When monoclinic TiSiGe (P2/c) (-3% biaxial strain in the (010) plane) is calculated with r2SCAN, the D(E) averaged from about 0.4 eV below to about 0.4 eV above E_F is 0.349 states/eV per atom, the strain-induced change in total energy is 27.83 meV per atom and the ⟨σ_∥⟩ (tension positive) is -10.47 GPa.
We ran r2SCAN+rVV10 on hexagonal MoCr₂AlC₂ (P6₃/mmc) and found that its D(E) averaged from about 0.4 eV below to about 0.4 eV above E_F is 0.501 states/eV per atom, its DOS spin polarization near E_F is 15.21 % and its largest local spin magnetic moment μ_spin is 1.903 Bohr magnetons.
When tetragonal Ni₁₂AlSb₃ (P4/mmm) is calculated with HSEsol, the D(E) averaged from about 0.4 eV below to about 0.4 eV above E_F is 0.365 states/eV per atom.
When monoclinic La₈W₂Te₄SeS (C2/m) (on the lattice of La8Sb2Te4SeS) is calculated with BEEF-vdW, the D(E) averaged from about 0.4 eV below to about 0.4 eV above E_F is 0.846 states/eV per atom.